DFT results

## α-Al₂O₃ [No. 167], defect pair of a zinc-for-aluminum substitution and a zinc-for-aluminum substitution, charge +1, spin 3/2, about C1 symmetry, nucleus: O with 3 Al at 1.88 to 2.01 Å and 1 Zn at 2.08 Å, 2.78 Å from the atom with the most spin
HSE06 hybrid DFT results
remark: the ground state is unsure
site-projected net spin of p character (PAW sphere): 0.284 electrons

## monoclinic HfO₂, bismuth-for-hafnium substitution, charge 0, spin 1/2, about C1 symmetry, nucleus: O with 2 Hf at 2.03 to 2.11 Å and 1 Bi at 2.13 Å, 2.13 Å from the atom with the most spin
HSE06 hybrid DFT results
remark: this charge is never the stable one
site-projected net spin of p character (PAW sphere): 0.094 electrons

## ordered Hf₀.₅Zr₀.₅O₂ [No. 7], defect pair of a lanthanum-for-hafnium substitution and a carbon-for-oxygen substitution, polar orthorhombic phase, Hf and Zr in alternate (001) planes, charge 0, spin 1/2, on the O site with 2 Hf and 2 Zr at a mean 2.19 Å, about C1 symmetry, nucleus: O with 2 Hf at 2.02 to 2.23 Å and 1 Zr at 2.14 Å, 2.83 Å from the atom with the most spin
HSE06 hybrid DFT results
remark: this charge is never the stable one
site-projected net spin of p character (PAW sphere): 0.015 electrons

## 2H-AlN, chromium-for-aluminum substitution, charge -1, spin 2, about C3v symmetry, nucleus: N with 3 Al at 1.86 Å and 1 Cr at 2.03 Å, 2.03 Å from the atom with the most spin
HSE06 hybrid DFT results
site-projected net spin of p character (PAW sphere): -0.007 electrons

## β-Ga₂O₃ [No. 12], defect pair of a zinc-for-gallium substitution and a lithium-for-gallium substitution, charge 0, spin 1/2, on the Ga site with 4 O at a mean 1.84 Å and the Ga site with 4 O at a mean 1.84 Å, about C1 symmetry, nucleus: O with 2 Ga at 1.87 to 1.98 Å and 1 Li at 1.93 Å, with the most spin
HSE06 hybrid DFT results
site-projected net spin of p character (PAW sphere): 0.544 electrons